NbTa3Ru2 (space group Amm2) by LDA (remark: doubtful: it includes the strain energy of another functional's geometry) → NbTa5–NbRu5 mixing energy (Cmmm endmembers as reference) -238.5 meV per atom